First-principles data

Within r2SCAN+rVV10, the band of the Si-O stretch of O bonded to Hf and Si (mixed with the Hf-O stretch of O bonded to Hf and Si; one mode per cell) at the reacting site after the step Hf-O-H* + ZnEt2 → Hf-O-ZnEt* + C2H6 (earlier: HfCl4 binds at O-H and loses Cl as HCl, then H2O replaces the grafted group's Cl with OH, releasing HCl (three times)) on SiO₂(101) (α-cristobalite, 4.9 single silanols/nm²) (simulation cell of 1.6 nm²) (remark: such values missed their lab check in r2SCAN+rVV10; the product may have lower forms) is found to have a vibrational frequency in the harmonic approximation of 1042 1/cm and a harmonic vibrational frequency upon H-to-D isotopic substitution of 1038 1/cm.
The band of the rock of NH2 bonded to Al and Hf (one mode per cell) at the reacting site after the step N-H* + HfCl4 → N-HfCl3* + HCl on (NH₂ + H)/AlN(101̄0) at full coverage (one NH₂ atop each surface Al, one H atop each surface N) (simulation cell of 0.9 nm²) was studied in r2SCAN+rVV10 (remark: noisy force constants; the product may have lower forms; less sure, as it couples to atoms that were held), where its vibrational frequency in the harmonic approximation equals 588 1/cm.
Within RPBE at r2SCAN's lattice, the tellurium-hydrogen pair (Te(As)–Hᵢ) in zinc blende GaAs (F4̄3m) (charge 0, C3v symmetry, local vibrational mode: the highest of 2, mainly a stretch of Ga-H) is found to have an ω_harm (64-site cell, 1 k-point) of 1599 1/cm.
Be on Ga's site next to Be on Ga's site in wurtzite GaN (P63mc) (charge -1, Cs symmetry, local vibrational mode: the 2nd highest of 9) was studied in HSE06 at r2SCAN's lattice (remark: may lie within the host's longitudinal optical band), where its vibrational frequency in the harmonic approximation equals 776 1/cm.
Within DFT (PBEsol), the band of the Al-O stretch of OH bonded to two Al (one mode per cell) at the reacting site after the step O-H* + SiMe3Cl → O-SiMe3* + HCl on hydroxylated α-Al2O3(0001), with 15.3 bridging OH per nm² (1.4 nm² cell) (remark: such values missed their lab check in r2SCAN+rVV10; the product may have lower forms; less sure, as it couples to atoms that were held) is found to have a vibrational frequency in the harmonic approximation of 645 1/cm.
Within rev-vdW-DF2, the band of the wag of GeH2 bonded to Ge (mixed with the wag of H bonded to Ge and Si; the higher in wavenumber of 2 such; one mode per cell) at the reacting site after the step Ge2H6(g) → Ge2H5* + H* (at the two atoms of one dimer (bare Si and bare Ge)) on clean Si(001)-2×1 (2.4 nm² cell) (remark: the product may have lower forms) is found to have a vibrational frequency in the harmonic approximation of 713 1/cm.
Within rev-vdW-DF2, the band of the symmetric Mo-C stretch of C bonded to two C and two Mo (mixed with the symmetric Mo-C stretch of CH bonded to two C and two Mo; skeletal bend at CH bonded to two C and two Mo; one mode per cell) at the reacting site after the step C5H5* → C5H4* + H* (earlier: Cp is adsorbed alone) on clean (110) surface of molybdenum (simulation cell of 1.1 nm²) (remark: such values missed their lab check in r2SCAN+rVV10; the product may have lower forms) is found to have a vibrational frequency in the harmonic approximation of 395 1/cm.
Within r2SCAN+rVV10, the band of the antisymmetric deformation of CH3 bonded to N (the higher in wavenumber of 2 such; 2 modes per cell) at the reacting site before the step NMe2* + H* → HNMe2 (earlier: HNMe2 dissociates at a bond to H) on clean (111) surface of rhodium (simulation cell of 1.0 nm²) (remark: such values missed their lab check in r2SCAN+rVV10) is found to have an intensity-weighted mean harmonic frequency of 1468 1/cm and a harmonic vibrational frequency upon H-to-D isotopic substitution of 1111 1/cm.
Within DFT (PBEsol), the band of the Pt-O stretch of O bonded to Mo and Pt (mixed with the skeletal bend at Mo bonded to Cl, two O and three Pt; one mode per cell) at the reacting site after the step MoO2Cl2 → MoO2Cl* + Cl* on clean (111) surface of platinum (simulation cell of 1.1 nm²) (remark: such values missed their lab check in r2SCAN+rVV10; the product may have lower forms) is found to have a vibrational frequency in the harmonic approximation of 370 1/cm.
The band of the Ga-O stretch of O bonded to Ga, Hf, In and Zn (mixed with the Zn-O stretch of O bonded to Ga, Hf, In and Zn; one mode per cell) at the reacting site after the step O-HfCl3* + H2O → O-HfCl2(OH)* + HCl (earlier: HfCl4 binds at O-H and loses Cl as HCl) on amorphous InGaZnO₄ surface carrying 6.9 × 10¹⁴ OH/cm² (simulation cell of 1.2 nm²) was studied in DFT (PBEsol) (remark: such values missed their lab check in r2SCAN+rVV10; one small patch, and a learned potential made the glass; other bonds also changed, which the equation doesn't show; the product may have lower forms), where its vibrational frequency in the harmonic approximation equals 587 1/cm.
C on S's site in 2H-WS2 (P63/mmc) (2H polytype, at the measured lattice, charge -2, C3v symmetry, local vibrational mode: the 2nd highest of 3) was studied in HSE06 hybrid DFT, where its vibrational frequency in the harmonic approximation equals 629 1/cm.
Within RPBE at r2SCAN's lattice, the carbon-carbon pair (C(O)–C(O)) in o-HfO₂ (Pca2₁) (charge -2, at a 3-fold site of O and a 4-fold site of O, C1 symmetry, local vibrational mode: the 2nd highest of 2, an asymmetric Hf-C-Hf stretch) (remark: its lab check passed, but had no case like this; may lie within the host's longitudinal optical band) is found to have a vibrational frequency in the harmonic approximation of 810 1/cm.
Within DFT (PBEsol), the band of the bend of CH bonded to two C (mixed with the bend of CH bonded to two C and Ru; bend of CH bonded to Al and two C; the 2nd highest in wavenumber of 6 such; one mode per cell) at the reacting site after the step RuCp2 → Ru(C5H5)* + C5H5* on bare Al(111) (1.1 nm² cell) (remark: such values missed their lab check in r2SCAN+rVV10; the product may have lower forms) is found to have a vibrational frequency in the harmonic approximation of 1213 1/cm.
Within DFT (PBEsol), the band of the symmetric C-H stretch of CH3 bonded to N (6 modes per cell) at the reacting site after the step O-H* + Hf(NMe2)4 → O-Hf(NMe2)3* + HNMe2 on β-Si₃N₄(0001) functionalized with OH at 6.0/nm² and NH at 6.0/nm² (simulation cell of 1.5 nm²) (remark: such values missed their lab check in r2SCAN+rVV10; the product may have lower forms) is found to have an intensity-weighted mean harmonic frequency of 2876 1/cm.
Within r2SCAN meta-GGA, the aluminum-carbon pair (Al(Si)–Cᵢ) in 4H-SiC (4H polytype, charge +3, Cs symmetry, local vibrational mode: the 6th highest of 7 found about its light atoms, mostly of atoms other than the defect's C and Al, in a phonon gap) (remark: its lab check passed, but had no case like this; further local modes may be missing) is found to have a vibrational frequency in the harmonic approximation of 657 1/cm.
Within HSE06 hybrid DFT, the fluorine-oxygen pair (Fᵢ–Oᵢ) in diamond-cubic Ge (at the measured lattice, charge -1, Cs symmetry, local vibrational mode: the highest of 2, an asymmetric Ge-O-Ge stretch) (remark: the cell may be too small) is found to have an ω_harm (64-site cell, 1 k-point) of 841 1/cm.
Within PBEsol at r2SCAN's lattice, the phosphorus-vacancy pair (P(In)–V(In)) in zinc blende InP (charge -1, Cs symmetry, local vibrational mode: the 3rd highest of 10 found about its light atoms) (remark: further local modes may be missing) is found to have an ω_harm (64-site cell, 1 k-point) of 358 1/cm.
The band of the C-H stretch of CH3 bonded to Ru and Si (the higher in wavenumber of 2 such; 2 modes per cell) at the reacting site after the step SiHMe3 → SiMe3* + H* on clean (0001) surface of ruthenium (simulation cell of 1.0 nm²) was studied in DFT (PBEsol) (remark: such values missed their lab check in r2SCAN+rVV10; the product may have lower forms), where its intensity-weighted mean harmonic frequency equals 2964 1/cm.
Within HSE06 at r2SCAN's lattice, Al on La's site next to N on O's site in hexagonal La2O3 (P-3m1) (charge +2, at a 4-fold site of O, C1 symmetry, local vibrational mode: the highest of 5, mainly a stretch of O-N) (remark: its lab check passed, but had no case like this) is found to have a vibrational frequency in the harmonic approximation of 1119 1/cm.